formula  symmetry  system  theory  result
Zr-Ir-Rh-Zn compound Zr₃IrRh₂Zn₃  #189  (101̄0) surface, 18.8 Å thick layer  r2SCAN meta-GGA  surface energy per unit area 1.92 J m⁻²
Hf-Au-Zn compound Hf₂Au₈Zn  #71  -  PET-OMat-S (machine-learned potential)  bulk modulus K 130 GPa
zirconium aluminum silicide Zr₂AlSi₂  #2  Ga(Al), on 1 of 6 sublattice sites  HSE06 hybrid DFT  density of states within about 0.4 eV of the Fermi energy 0.375 states/eV per atom
rubidium potassium zirconium chloride RbKZrCl₆  #82  -  DFT (PBEsol)  polycrystalline shear wave velocity 1.235 km s⁻¹; θD from the mean sound velocity 134.8 K